{"compound": "Lu(iPr-guan)3(s)", "system": "molecular solid, space group: P-1, formula units per primitive cell: 2, packing: hypothetical, from the Er analog", "method": "r²SCAN-D4//rev-vdW-DF2", "remark": "the same calculation in rev-vdW-DF2 missed its lab check on differences between like compounds; melting and decomposition are ignored; this method overstates metal-organics' vapor pressures, on average over tenfold", "log10(p_vap/Pa) at 25 °C": -4.2, "log10(p_vap/Pa) at 150 °C": 2.4, "log10(p_vap/Pa) at 200 °C": 4.1, "log10(p_vap/Pa) at 250 °C": 5.4, "solid–vapour equilibrium temperature at 1 Torr [K]": 415}